Formula  System  Functional  Remark  Result
cleavage of the Si–Ge bond by aqueous HF2⁻ in the Si(SiH3)2(OH)-GeH3 cluster model of SiGe  explicit solvation by 3 further H2O, 1 mol dm⁻³ etchant, by an associative mechanism  ωB97M-V/SMD//B3LYP-D4  this method missed its lab check  Gibbs energy of the reactant complex relative to the separated reactants (25 °C) 20.9 kJ/mol; Gibbs energy of the first transition state relative to the separated reactants (Si-F forms and 2 H transfers, 25 °C) 49.3 kJ/mol; Gibbs energy of the first intermediate relative to the separated reactants (adduct, 25 °C) 36.2 kJ/mol; Gibbs energy of the second intermediate relative to the separated reactants (with the bond broken and a new group on the center, 25 °C) 42.3 kJ/mol; Gibbs energy of the product complex relative to the separated reactants (25 °C) -78.8 kJ/mol
cleavage of the Si–O bond by aqueous OH⁻ in the Si(OSiH3)2Cl-OSiH3 cluster model of SiO2  explicit solvation by 3 further H2O, 1 mol dm⁻³ etchant, by an associative mechanism  ωB97M-V/C-PCM//B3LYP-D4  this method missed its lab check  Gibbs energy of the reactant complex relative to the separated reactants (25 °C) 48.1 kJ/mol; Gibbs energy of the first transition state relative to the separated reactants (Si-O forms and H transfer, 25 °C) 59.7 kJ/mol; Gibbs energy of the intermediate relative to the separated reactants (adduct, 25 °C) -17.8 kJ/mol; Gibbs energy of the second transition state relative to the separated reactants (Si-O breaks and H transfer, 25 °C) 27.0 kJ/mol; Gibbs energy of the product complex relative to the separated reactants (25 °C) -22.1 kJ/mol
Ga–O bond cleavage in the Ga silicate cluster model [Ga(OH)3-OSi(OH)3]⁻ by OH⁻ in aqueous solution  1 M etchant, +3 explicit H2O, hydrolytic cleavage  LC-ωPBE-D3(BJ)/SMD//B3LYP-D4  this method missed its lab check; continuum solvation is poor at so high a charge; includes the metal's uptake of water; the metal may hold too few waters; forms with a further bridge, which can be much lower, were left out  Gibbs energy of the reactant complex relative to the separated reactants (25 °C) 0.9 kJ/mol; Gibbs energy of the transition state relative to the separated reactants (Ga-O breaks, 25 °C) 41.2 kJ/mol; Gibbs energy of the product complex relative to the separated reactants (25 °C) 20.9 kJ/mol
aqueous cleavage of the Si-Si bond of Si(SiH3)(PH2)(OH)-SiH3 (a cluster model of silicon with phosphorus) by OH⁻  explicit solvation by 3 further H2O, 1 mol dm⁻³ etchant, by an associative mechanism  r2SCAN-D4/SMD//B3LYP-D4  this method missed its lab check  Gibbs energy of the reactant complex relative to the separated reactants (25 °C) -23.2 kJ/mol; Gibbs energy of the first transition state relative to the separated reactants (Si-O forms, 25 °C) 38.5 kJ/mol; Gibbs energy of the first intermediate relative to the separated reactants (adduct, 25 °C) 3.8 kJ/mol; Gibbs energy of the second transition state relative to the separated reactants (Si-Si breaks, 25 °C) 25.4 kJ/mol; Gibbs energy of the second intermediate relative to the separated reactants (with the bond broken and a new group on the center, 25 °C) -3.4 kJ/mol; Gibbs energy of the third transition state relative to the separated reactants (H transfer, 25 °C) -7.7 kJ/mol